{"formula": "Si2CN4 (100) [Aea2]/SiO2 (100) [P41212] interface", "xc": "r2SCAN+rVV10", "shortest nearest-neighbor distance across the interface [angstrom]": 1.63}
{"formula": "MoP (10-11) [P-6m2]/B (10-11) [R-3m] interface", "xc": "r2SCAN+rVV10", "shortest nearest-neighbor distance across the interface [angstrom]": 2.08}